r2SCAN predicts that a vacant Si site near the boundary between SiO$_{2}$ and a Si(110) substrate (4.7 Å on the Si side of interface 1, site bonded to 4 Si atoms) (remark: one site in one model; one charge is only metastable; the same calculation in HSE06 missed its lab check) has a -1/-2 CTL with respect to the VBM of Si of 0.82 eV.